First-principles data

At the LAK level, Al substituting for Hf in a TiN(001)/monoclinic HfO₂(010)/TiN(001) stack carrying 3.7 extra O atoms per nm² (interface 1, m-HfO₂ side, 8.4 Å from the electrode's surface plane, site bonded to 7 O, 9.4×10¹³ /cm²) (remark: one site in one model) shows a defect charge q for the Fermi level at that of the electrode of -1 e, a defect-induced gain in Bader electrons of the electrode of -0.48 and a net Bader charge of the Al atom of 2.60 e.
According to r²SCAN, substitutional Y at the Al site in an amorphous Al₂O₃ stack between Mo(110) electrodes with 6.2 extra O/nm² (in amorphous Al₂O₃, 8.5 Å from the outermost electrode layer at interface 2, site with 4 O nearest neighbours, areal density 8.9×10¹³ cm⁻²) (remark: one site in one model; the defect moves or rebonds away from this site) has a defect charge q for the Fermi level at that of the electrode of 0.00 e, a defect-induced gain in Bader electrons of the electrode of 0.07, a net Bader charge of the Y atom of 2.21 e and a nearest-neighbor distance of the Y atom, to O of 2.040 Å.